DFT results

CsCu6Ge2 (space group P4/mmm) by DFT-r2SCAN -> D_calc 6.45 g/cm³, decomposition energy ΔE_d (compound minus competing phases) 122 meV atom⁻¹, E_coh per atom 3.49 eV/atom, total density of states (TDOS) at E_F 0.35 per eV per atom
TlScO2 (space group R-3m) by r2SCAN+rVV10 -> D_calc 7.68 g/cm³, E_coh per atom 5.60 eV/atom, total density of states (TDOS) at E_F 0.159 per eV per atom
(100)-oriented Y4C5 surface (space group Pbam) by r2SCAN+rVV10 -> E_vac − E_F 3.46 eV
BaCaSiO4 (space group P3m1) by DFT-r2SCAN -> ΔE_f -3.25 eV/atom
tetragonal SrMoO4 by r2SCAN+rVV10 -> bulk modulus K 78 GPa [expt.: bulk modulus 73 GPa]
ZnSnF6 (space group R-3), (01-12) surface by r2SCAN+rVV10 -> E_surf 0.54 J/m^2
GaPHCl (space group P-3m1) by HSE06+D3 -> calculated electronic band gap 2.83 eV
(0001)-oriented Mg13Cu15Be5 surface (space group P3m1), slab: large by DFT-r2SCAN -> E_ads(Cl) from r2SCAN -1.99 eV, DFT-r2SCAN OH adsorption energy -1.90 eV, difference in adsorption energy (Cl minus OH) at the r2SCAN level -0.08 eV
TiCuAuIn (space group I-4m2) by DFT-HSE06 -> atomic volume 16.9 Å3/atom
(001)-oriented Mg9Zn2O10(OH)F surface (space group P2/m) by band alignment (HSE06, as a correction to r2SCAN+rVV10) -> lowest carrier injection barrier from CdTe calculated with the HSE06 hybrid functional 0.39 eV, hole barrier height Φ_h from CdTe (HSE06, most stable facet) 0.39 eV, electron injection barrier from CdTe at the most stable face (HSE06) 3.40 eV
Mg2CdF6 (space group Pbcn) by r2SCAN+rVV10 -> calculated electronic band gap 5.46 eV
(31-2)-oriented Nd5NSe4 surface (space group C2/m) by DFT-r2SCAN (remark: on (31−2), with the saddle 0.23 eV below the gas) -> kinetic barrier to dissociative adsorption of NH3 gas with the r2SCAN meta-GGA 0.00 eV
BiSiS3 (space group R-3) by r2SCAN+rVV10 -> atomic volume 24.3 Å3/atom
(210)-oriented In4GeS4 surface (space group Pa-3) by DFT-r2SCAN -> E_surf 0.62 J/m^2
SrAl4O6 (space group P-31c) by DFT-r2SCAN -> hole self-trapping energy 0.95 eV, position of the hole polaron level relative to the valence band edge 2.32 eV
high-temperature GeSe2 by r2SCAN+D4 -> shear modulus μ 9 GPa, modulus of elasticity 22 GPa [expt.: GeSe2 (amorphous): shear modulus 10 GPa, Young's modulus 27.5 GPa]
RbKNa2Bi2Si2O7(CO3)2 (space group P1) by r2SCAN+rVV10, without spin-orbit coupling, averaged at 300 K, over all directions -> average hole effective mass 8.68 mₑ
InGaTeO6 (space group P321) by DFT-r2SCAN -> ΔE_f -1.61 eV/atom
Sc2Zr2GeSi2Se (space group Cmcm) by DFT-r2SCAN -> shear modulus μ 73 GPa, modulus of elasticity 180 GPa
ZrMnAl (space group Cmcm) by DFT-r2SCAN -> ΔE_f -0.45 eV/atom
Zr13Hg6N8 (space group P-3m1), (0001) surface by DFT-r2SCAN -> E_surf 0.87 J/m^2
(011)-oriented HgOS surface (space group Ama2) by r2SCAN+rVV10 -> E_vac − E_VBM (semilocal DFT) 6.88 eV, depth of the conduction band minimum below the vacuum level in semilocal DFT 4.59 eV
Sc4Ta2C5 (space group C2/m) by DFT-r2SCAN (remark: the magnetic order is undecided) -> magnetic moment 0.07 Bohr magnetons per atom
smithsonite (ZnCO3) (space group R-3c) by DFT-r2SCAN -> D_calc 4.46 g/cm³, decomposition energy ΔE_d (compound minus competing phases) -100 meV atom⁻¹, E_coh per atom 5.10 eV/atom [expt.: density 4.43 g/cm³ (calcite type)]